Compound & Case & Functional & Remark & Result \\
\hline
non-crystalline SiO$_{2}$ with 4.1 surface OH per nm² & reaction O-H* + SiPh(OMe)3 → O-SiPh(OMe)2* + MeOH (first ligand exchange), lateral cell area of 1.45 nm² & RPBE//r²SCAN+rVV10 & not checked against measurements; one patch of a glass that a learned potential made & E$_{ads}$ of the unreacted molecule (negative = bound) 0.25 eV; reaction energy after desorption of the gaseous product, relative to the separated reactants 0.16 eV; reaction energy from separated reactants to separated products, best site found 0.01 eV; E(adsorbed products) − E(separated reactants), before desorption 0.30 eV; energy cost of desorbing the gaseous product from the surface -0.13 eV \\
clean Si(001)-2×1 & reaction BH3(g) → BH2* + H* (dissociative adsorption) at the two atoms of one dimer (bare Si and bare Si), 2.36 nm² cell & r²SCAN+rVV10 & not checked against measurements & E$_{ads}$ of the unreacted molecule (negative = bound) -2.19 eV; reaction energy relative to the separated reactants -2.15 eV \\
hydroxylated (-111) surface of monoclinic HfO$_{2}$, bearing 2.3 terminal and 2.3 bridging OH groups per square nanometre & reaction O-H* + Hf(NEtMe)4 → O-Hf(NEtMe)3* + HNEtMe (first ligand exchange), lateral cell area of 1.31 nm² & HSE06-D3(BJ)//r²SCAN+rVV10 & not checked against measurements & E$_{ads}$ of the unreacted molecule (negative = bound) -2.75 eV; reaction energy after desorption of the gaseous product, relative to the separated reactants -3.47 eV; reaction energy from separated reactants to separated products, best site found -3.53 eV; E(adsorbed products) − E(separated reactants), before desorption -3.35 eV \\
Si0.5Ge0.5(100)-(2×1), with one H on each dimer atom & etch step (*Ge)(*GeH)(*Si)SiH + H2O2(g) → (*Ge)(*Si)SiH(OH) + *GeH(OH) (H2O2 breaking the Si-Ge dimer bond), at a site where one Si atom starts bonded to H at 1.49, Si at 2.36, Ge at 2.40, Ge at 2.45 Å, 1.22 nm² cell & r²SCAN+rVV10 & not checked against measurements; one random arrangement of the alloy & adsorption energy E$_{ads}$ prior to reaction, with negative values for exothermic adsorption -0.27 eV; reaction energy from the separated reactants to the product -4.71 eV \\
β-Si3N4(0001) with 6.0 NH2 and 6.0 NH per nm² & reaction N-H* + Si(OEt)4 → N-Si(OEt)3* + EtOH (first ligand exchange), 1.50 nm² cell & RPBE//r²SCAN+rVV10 & not checked against measurements & E$_{ads}$ of the unreacted molecule (negative = bound) 0.29 eV; reaction energy after desorption of the gaseous product, relative to the separated reactants 0.62 eV; reaction energy from separated reactants to separated products, best site found 0.68 eV; E(adsorbed products) − E(separated reactants), before desorption 1.21 eV; energy cost of desorbing the gaseous product from the surface -0.59 eV \\